We ran r2SCAN+SOC on neutral H in an interstitial position (H_i) in Mg2Ag3In (space group Cmmm) (36-atom cell) and found that its density of states within about 0.4 eV of the Fermi energy is 0.203 states/eV per atom.
We ran DFT (r2SCAN) on Au2Sn3 (10-11) (space group R-3c) (11.7 Å film) and found that its vacuum work function is 4.48 eV.
We ran r2SCAN+SOC on neutral H in an interstitial position (H_i) in Ba3AlSn2O9 (space group P-3m1) (30-atom cell) and found that its density of states within about 0.4 eV of the Fermi energy is 0.424 states/eV per atom.
When GeSi3C (space group R-3m) is calculated with DFT (PBEsol), the atomic volume is 17.0 Å³/atom.
When LiMgCl2Br (100) (space group P2_1/m) (12.5 Å film) is calculated with DFT (r2SCAN), the calculated direct gap E_g,dir is 5.575 eV.
When a neutral La vacancy (VLa) in MgLaCu2Ga2 (space group C2/m) (24-atom cell, from the pure elements) is calculated with DFT (PBEsol) (remark: doubtful: it relaxed to a cell whose proportions differ from the given one's by over 8%), the defect formation enthalpy ΔH_f is 3.81 eV.
We ran r2SCAN+SOC on a neutral N vacancy (VN) in Sr2IrN2 (space group I4/mmm) (25-atom cell, from the pure elements) and found that its defect formation enthalpy ΔH_f is 2.86 eV.
When NiCu5 (space group P-3m1) is calculated with WC, the density of states within about 0.2 eV of the Fermi energy is 0.454 states/eV per atom and the max. atomic spin moment m_s is 0.000 μ_B.
We ran DFT (PBEsol) on Ag2PbBr4 (010) (space group C2/m) (11.2 Å film) and found that its ionisation energy is 5.90 eV.
We ran DFT (r2SCAN) on neutral B in an interstitial position (B_i) in ScGe3 (space group Cmcm) (32-atom cell) and found that its density of states within about 0.4 eV of the Fermi energy is 0.268 states/eV per atom.
When the (010) surface of Fe2HfSi2 (space group Pbcm) (10.4 Å film) is calculated with DFT (r2SCAN) (remark: doubtful: it includes the strain energy of another functional's geometry), the E_surf is 2.30 J/m².
When MgZr2Ti (space group P4/mmm) is calculated with MACE-MPA-0 (machine-learned potential) (remark: without LO-TO splitting), the top zone-centre optical mode is 223 cm-1.
We ran DFT (LDA) on AgCu7 (110) (space group P4/mmm) (7.4 Å film) (remark: doubtful: it includes the strain energy of another functional's geometry) and found that its E_surf is 2.06 J/m².
We ran DFT (r2SCAN) on Ca3ZnAl3Sn2 (10-10) (space group P-62m) (18.8 Å film) and found that its density of states within about 0.2 eV of the Fermi energy is 0.385 states/eV per atom.
When Fe substituting for Pd in PdIn (space group Pm-3m) (12.5% Fe) is calculated with hybrid DFT (HSE06), the density of states within about 0.4 eV of the Fermi energy is 0.291 states/eV per atom, the near-E_F spin polarization is -6.55 % and the max. atomic spin moment m_s is 2.922 μ_B.
We ran PET-OMat-S (machine-learned potential) on RuNi4Pd (space group P4/mmm) and found that its K_0 is 204 GPa.
We ran DFT (r2SCAN) on neutral H in an interstitial position (H_i) in InAl2N3 (space group Imm2) (54-atom cell) and found that its largest atomic shift in the host crystal is 0.247 angstrom.
We ran EAM (force field) on Ag6Al (space group I4/mmm) and found that its Hill shear modulus is 30.19 GPa, its E_Hill is 82.29 GPa, its elastic stiffness constant C11 is 151.1 GPa, its elastic stiffness constant C12 is 60.35 GPa, its elastic stiffness constant C13 is 88.56 GPa and its elastic stiffness constant C33 is 122.3 GPa.
We ran r2SCAN+rVV10 on a neutral Pd vacancy (8-fold site) in HfTi3Pd2 (space group P4mm) (24-atom cell, from the pure elements) and found that its defect formation enthalpy ΔH_f is 2.63 eV.
When AlSiSe (space group C2/m) is calculated with hybrid DFT (HSE06), the calculated E_gap is 1.88 eV.
We ran DFT (PBEsol) on a (11-20) slab of Nb2C (niobium subcarbide) (space group P-3m1) (4.7 Å film) and found that its vacuum work function is 3.46 eV.
When Fe on the Ru site (FeRu) in Sc4RuPd3 (space group P4/mmm) (1 in 4) is calculated with MACE-MPA-0 (machine-learned potential), the ΔE_sub is 1.25 eV.
We ran vdW-DF-cx on CsCr5S8 (space group C2/m) (remark: not the ground state) and found that its max. atomic spin moment m_s is 3.079 μ_B.
When Mo2InGaO8 (space group Imm2) is calculated with BEEF-vdW (remark: doubtful: it includes the strain energy of another functional's geometry), the ΔH_mix relative to MoGaO4 (I41md) and MoInO4 (I41md) is 12.24 meV atom⁻¹.
When CuAsF5 (space group C2/c) is calculated with HSEsol (remark: not the ground state), the max. atomic spin moment m_s is 0.830 μ_B.
We ran hybrid DFT (HSE06) on Ti on the Al site (TiAl) in MnAl12 (space group Im-3) (1 in 24) and found that its density of states within about 0.4 eV of the Fermi energy is 0.298 states/eV per atom.
When a neutral Pd vacancy (VPd) (next to 4 Cu and 4 Ni) in Pd3NiCu2 (space group P4/mmm) (24-atom cell) is calculated with DFT (r2SCAN), the density of states within about 0.4 eV of the Fermi energy is 0.852 states/eV per atom, the near-E_F spin polarization is -49.94 %, the cell spin magnetic moment is 5.443 μ_B and the max. atomic spin moment m_s is 1.027 μ_B.
When Cd2ZnSe3 (space group P3m1) is calculated with MACE-MPA-0 (machine-learned potential), the atomic volume is 28.0 Å³/atom.
When a (10-10) slab of BaIrO3 (barium iridium trioxide) (space group P6_3mc) (19.8 Å film) is calculated with DFT (PBEsol), the E_surf is 0.48 J/m².
When CrCo3 (space group P63/mmc) is calculated with DFT (PBEsol) (remark: doubtful), the calculated E_gap is 0.00 eV.
We ran r2SCAN+rVV10+SOC on IrPt3Sb8 (0001) (space group R-3) (3.7 Å film) and found that its density of states within about 0.2 eV of the Fermi energy is 0.434 states/eV per atom.
We ran hybrid DFT (HSE06) on a neutral native Ru interstitial (Ru_i) in LaRuRhAs2 (space group I-4m2) (25-atom cell) and found that its density of states within about 0.4 eV of the Fermi energy is 0.377 states/eV per atom.